DFT results

HSE06 gives Al6N5As [R3] (under biaxial strain of -1% in the (0001) plane) an out-of-plane strain normal to (0001) of 0.532 %.